Compound & Symmetry & Case & Functional & Remark & Result \\
\hline
BaZnPF & P4/nmm & (100) surface, 4.2 Å film & RPBE & - & E$_{vac}$ − E$_{CBM}$ 2.71 eV \\
Be$_{2}$CCaS & P3m1, trigonal & (11$\bar{2}$0) surface, film 6.9 angstroms in thickness & WC & doubtful: it includes the strain energy of another functional's geometry & surface energy per unit area 0.93 J/m^2 \\
Br$_{3}$Cs$_{2}$Na & P$\bar{3}$m1, trigonal & (11$\bar{2}$0) surface, film 7.1 angstroms in thickness & DFT-PBE & - & E$_{vac}$ − E$_{CBM}$ 1.68 eV \\
Au$_{4}$GeKSn & Ima2, orthorhombic & - & DFT-PBE & doubtful: the cell and its end members may not have kept one structure & E$_{mix}$ (ref. KAu$_{4}$Sn$_{2}$ and KAu$_{4}$Ge$_{2}$, both I4/mcm) 4.322 meV per atom \\